DFT results

r²SCAN+rVV10 predicts that cubic BaZrO3(100) covered by body-centered cubic Ta(100) has a minimum interfacial distance of 2.08 angstrom and a dipole potential step across the interface of 1.30 eV.
r²SCAN+rVV10 predicts that α-GaGeTe(0001) covered by tetragonal Ba2Nb5O9(001) has a minimum interfacial distance of 3.43 angstrom and a dipole potential step across the interface of -1.76 eV.
r²SCAN+rVV10 gives P63/mmc NiSb(0001) on Cmc21 Y3GaO6(110) a minimum interfacial distance of 1.90 angstrom and a dipole potential step across the interface of 1.82 eV.
r²SCAN+rVV10 predicts that monoclinic Te2O5(100) covered by fcc Cu(111) has a minimum interfacial distance of 1.92 angstrom and a dipole potential step across the interface of -2.01 eV.
r²SCAN+rVV10 predicts that P63/mmc TaS2(0001) on Pnma GaO2H(100) has a minimum interfacial distance of 3.11 angstrom and a dipole potential step across the interface of 0.0528 eV.
r²SCAN+rVV10 predicts that t-HfO2(001) covered by TiSi2(010) (Fddd) has a minimum interfacial distance of 1.80 angstrom and a dipole potential step across the interface of 0.159 eV.
r²SCAN+rVV10 gives orthorhombic LaOS(110) covered by tetragonal TiAl3(101) a minimum interfacial distance of 1.81 angstrom and a dipole potential step across the interface of 2.03 eV.
r²SCAN+rVV10 predicts that orthorhombic SiSe2(010) covered by hexagonal AuSn(10-10), coincidence cell 3 has a minimum interfacial distance of 3.10 angstrom and a dipole potential step across the interface of 0.286 eV.
r²SCAN+rVV10 predicts that monoclinic CuNbO3(021) covered by hexagonal Mg(0001) has a minimum interfacial distance of 1.91 angstrom and a dipole potential step across the interface of -0.719 eV.
r²SCAN+rVV10 predicts that Pm-3m TiIr3(110) on P-43m Cu3NbSe4(110), fit 2 has a minimum interfacial distance of 2.39 angstrom and a dipole potential step across the interface of -1.34 eV.
r²SCAN+rVV10 gives cubic RbCl(100) covered by trigonal TiSe2(0001) a minimum interfacial distance of 3.49 angstrom and a dipole potential step across the interface of 0.211 eV.
r²SCAN+rVV10 predicts that P63/mmc PtSn(10-11) on R-3m TlErS2(0001) has a minimum interfacial distance of 2.74 angstrom and a dipole potential step across the interface of 0.819 eV.